## S_Si at the (114)[11̄0] symmetric tilt grain boundary in C11b WSi₂, areal solute density 1/0.82 nm⁻²
RPBE results
remark: not checked against measurements
impurity segregation energy at the most favourable site with respect to a substitutional lattice site in bulk WSi₂ (negative = exothermic): -1.37 eV